Simulation summary

BLYP predicts that ScInNb₂O₈ (No. 3) (m/n superlattice, m = 1, n = 1) (remark: doubtful: it includes the strain energy of another functional's geometry) has a formation enthalpy of -2.73 eV per atom. RPA@PBEsol predicts that L21 TaCo₂Al (remark: doubtful: it includes the strain energy of another functional's geometry) has a formation enthalpy of -0.41 eV per atom. DFT (PBEsol) predicts that Co2NiCuIn4 (Pmm2) has a crystallographic density Dx of 9.649 g cm⁻³, a mean NN distance of 2.670 Å, a lattice parameter along the a axis of 3.110 Å, a lattice parameter b of 4.379 Å, a c-axis lattice parameter of 8.837 Å and an average nearest-neighbor distance around In (CN = 8) of 2.694 Å. DFT (PBEsol) gives Ir2NiPtCu6 (Pm) a formation enthalpy of 0.02 eV per atom.